Crystal; Space group; Case; Method; Zero-phonon energy for electron capture at a centre of charge +1 [eV]; Relaxation energy for electron capture in charge state +1 [eV]; Average phonon energy ⟨ħω⟩ for electron trapping at a defect of charge +1 [meV]; S (Huang–Rhys, lower bound) for e⁻ capture at q = +1; Classical energy barrier to non-radiative electron capture by the defect in charge state +1 [eV]; Emission maximum assuming radiative electron capture by a center of charge +1 [eV]
Dy2O3; Ia-3; B on Dy's site, site 8a at 0 0 0; DD-RSH-CAM; 4.56; 1.48; 44; 33.7; 1.61; 3.08